Computed values

Na2LiPaSe4 in P2/m
functional: r2SCAN+rVV10 shifted to the HSE06 gap
n (λ = 589 nm, E at 45° to c): 2.45
index of refraction for b-polarized light (589 nm): 2.75
refractive index at 589 nm in a direction 27° from the a axis: 2.82

YWO4 in No. 5
functional: r2SCAN+U shifted to the HSE06 gap
index of refraction for b-polarized light (589 nm): 2.19
refractive index at 589 nm in a direction 51° from the a axis: 2.19
n (λ = 589 nm, E at 11° to c): 2.33

Tl3YPu2Te6 in No. 12
functional: r2SCAN+rVV10 shifted to the HSE06 gap
n (λ = 589 nm, E at 31° to c): 3.17
index of refraction for b-polarized light (589 nm): 3.35
refractive index at 589 nm in a direction 13° from the a axis: 3.41

TaOCl2 (tantalum oxide dichloride) in No. 12
functional: r2SCAN+rVV10 shifted to the HSE06 gap
n(589 nm) for E ⊥ bc: 2.08
index of refraction for b-polarized light (589 nm): 2.37
refractive index along the c axis at 589 nm: 2.65

Nd4GeO8 in Pnma
functional: r2SCAN shifted to the HSE06 gap
real part of the refractive index for E ∥ a at 589 nm: 1.98
index of refraction for b-polarized light (589 nm): 1.96
refractive index along the c axis at 589 nm: 2.01

Pb2MgO2Cl2 in No. 12
functional: r2SCAN+rVV10 shifted to the HSE06 gap
refractive index (589 nm, nearly ⊥ ab plane): 2.11
refractive index at 589 nm in a direction 7° from the a axis: 2.15
index of refraction for b-polarized light (589 nm): 2.17

NaCo2FeF8 in No. 65
functional: r2SCAN+U shifted to the HSE06 gap
real part of the refractive index for E ∥ a at 589 nm: 1.60
index of refraction for b-polarized light (589 nm): 1.56
refractive index along the c axis at 589 nm: 1.59

Li3FeAl2O6 in No. 12
functional: r2SCAN+U shifted to the HSE06 gap
refractive index at 589 nm normal to the ab plane: 1.78
real part of the refractive index for E ∥ a at 589 nm: 1.88
index of refraction for b-polarized light (589 nm): 1.88

FeTi5(PO4)6 in No. 1
functional: r2SCAN+U shifted to the HSE06 gap
n (λ = 589 nm, E at 33° to c): 1.17
refractive index n at 54° from [010] (λ = 589 nm): 1.78
refractive index at 589 nm in a direction 58° from the a axis: 1.80

RbF4 in P1
functional: r2SCAN shifted to the HSE06 gap
n (λ = 589 nm, E at 40° to c): 1.33
n (λ = 589 nm, E at 50° to c): 1.68
refractive index n at 47° from [010] (λ = 589 nm): 2.38

Ca2Bi in No. 139
functional: r2SCAN shifted to the HSE06 gap + spin-orbit coupling
no(589 nm): 3.67
refractive index along the c axis at 589 nm: 2.83

Li2FeV(P2O7)2 in P1
functional: r2SCAN+U shifted to the HSE06 gap
n(589 nm, E nearly ⊥ ac): 1.69
n (λ = 589 nm, E at 20° to c): 1.72
refractive index at 589 nm in a direction 21° from the a axis: 1.74